DFT (r2SCAN) run on Sr7Pd17 [P-43m], neutral Pd vacancy finished: change of the net moment by a vacancy = 0.00 μB
DFT (r2SCAN) run on La2WReN6 [R-3], neutral N vacancy finished: change of the net moment by a vacancy = 0.00 μB
DFT (r2SCAN) run on half-Heusler PtScSb, neutral vacancy on the Sc sublattice finished: change of the net moment by a vacancy = 0.00 μB
r²SCAN+rVV10 run on YAgSe [Pnma], neutral Ag vacancy finished: change of the net moment by a vacancy = 0.00 μB
DFT (r2SCAN) run on AlNb4C3 MAX phase, neutral vacancy on the C sublattice finished: change of the net moment by a vacancy = 0.00 μB
DFT (r2SCAN) run on AlHf2C MAX phase, neutral vacancy on the Al sublattice finished: change of the net moment by a vacancy = 0.00 μB
r²SCAN+U run on NiSnSi2O6 [C2/c], neutral Sn vacancy finished: change of the net moment by a vacancy = 2 μB
r²SCAN+rVV10 run on MnSn3O8 [Cmmm], neutral O vacancy finished: change of the net moment by a vacancy = 0.00 μB
r²SCAN+rVV10 run on CdMgCa3Sb2Te2 [R3m], neutral vacancy on the Te sublattice finished: change of the net moment by a vacancy = 0.00 μB
DFT (PBEsol) run on Nb3Zr13N16 [Pm-3m], neutral vacancy on the N sublattice finished: change of the net moment by a vacancy = 0.00 μB
DFT (r2SCAN) run on PbScIn5HfB8O24 [R3], neutral vacancy on the O sublattice finished: change of the net moment by a vacancy = 0.00 μB
DFT (r2SCAN) run on Cd2HgO3 [R-3m], neutral vacancy on the Cd sublattice finished: change of the net moment by a vacancy = 1.94 μB
r²SCAN+rVV10 run on KSm2AsS2 [P-3m1], neutral S vacancy (remark: 4f moments left out) finished: change of the net moment by a vacancy = 1.04 μB
DFT (r2SCAN) run on Ca10As2S7 [Cmc21], neutral vacancy on the S sublattice finished: change of the net moment by a vacancy = 0.00 μB
r²SCAN+rVV10 run on BiAgBa2O6 [Fm-3m], neutral vacancy on the O sublattice finished: change of the net moment by a vacancy = 0.00 μB
r²SCAN+rVV10 run on Ba3Si2Te2 [P2/c], neutral Te vacancy finished: change of the net moment by a vacancy = 0.02 μB
DFT (r2SCAN) run on Os3Nd2CaSi9 [I4mm], neutral vacancy on the Nd sublattice (remark: 4f moments left out) finished: change of the net moment by a vacancy = 0.00 μB
DFT (r2SCAN) run on HfScN2 [I41/amd], neutral vacancy on the N sublattice finished: change of the net moment by a vacancy = 0.00 μB
DFT (r2SCAN) run on Sc5Zn6N9 [R-3m], neutral vacancy on the N sublattice finished: change of the net moment by a vacancy = 1 μB
r²SCAN+rVV10 run on Al16Zn8Li16Se39 [P1], neutral vacancy on the Zn sublattice finished: change of the net moment by a vacancy = 0.00 μB
DFT (r2SCAN) run on In2Ti2N [R-3m], neutral vacancy on the In sublattice finished: change of the net moment by a vacancy = 0.00 μB
r²SCAN+rVV10 run on BiLaO2S [I4mm], neutral vacancy on the S sublattice finished: change of the net moment by a vacancy = 0.00 μB
DFT (r2SCAN) run on UZr2C3 [C2/m], neutral C vacancy finished: change of the net moment by a vacancy = 2.43 μB
DFT (r2SCAN) run on Zr2ScLiN4 [R-3m], neutral vacancy on the N sublattice finished: change of the net moment by a vacancy = 0.00 μB
DFT (r2SCAN) run on Th2CuN3 [Immm], neutral vacancy on the N sublattice finished: change of the net moment by a vacancy = 0.00 μB
DFT (r2SCAN) run on ZnCu2SiTe2Se2 [C2], neutral vacancy on the Te sublattice finished: change of the net moment by a vacancy = 0.00 μB
DFT (r2SCAN) run on NaCaLa4Pt6As6 [P-3m1], neutral La vacancy finished: change of the net moment by a vacancy = 0.00 μB
DFT (r2SCAN) run on NbAsO5 [P-1], neutral vacancy on the O sublattice finished: change of the net moment by a vacancy = 0.00 μB
r²SCAN+rVV10 run on BiSr4LiTe3 [Pnma], neutral vacancy on the Te sublattice finished: change of the net moment by a vacancy = 0.00 μB
DFT (r2SCAN) run on Li2Sc2W3TeO16 [P2], neutral O vacancy finished: change of the net moment by a vacancy = 0.00 μB
r²SCAN+rVV10 run on Cd3I5 [C2/m], neutral vacancy on the Cd sublattice finished: change of the net moment by a vacancy = 0.00 μB
r²SCAN+rVV10 run on Mg3Se2S [Immm], neutral vacancy on the Mg sublattice finished: change of the net moment by a vacancy = 0.00 μB